Calculated properties

CaLaS2 in No. 123 was studied in DFT (r2SCAN), where its plasma frequency equals 4.39 eV, its rms Fermi velocity equals 7.63 ×10⁵ m/s, its resistivity times mean free path equals 19.7 ×10⁻¹⁶ Ω m², its lowest plasma frequency equals 4.17 eV, its highest plasma frequency equals 4.50 eV and its resistivity times mean free path along best axis equals 18.9 ×10⁻¹⁶ Ω m².
Within DFT (r2SCAN), Sr7Al4Ge9 in No. 42 is found to have a mean Bader basin volume (Sr) of 20.9 Å³, a mean Bader basin volume (Al) of 14.3 Å³ and a mean Bader basin volume (Ge) of 35.4 Å³.
Within r²SCAN + spin-orbit coupling, MnPd4Pt in No. 10 is found to have a magnetic anisotropy constant of 1.01 MJ/m³ and a magnetic anisotropy energy of 0.56 meV per magnetic atom.
CsTa(AsO4)2 in No. 12 was studied in hybrid DFT (HSE06), where its calculated least direct gap equals 4.91 eV, its calculated band gap with spin-orbit coupling equals 4.89 eV and its calculated least direct gap with spin-orbit coupling equals 4.89 eV.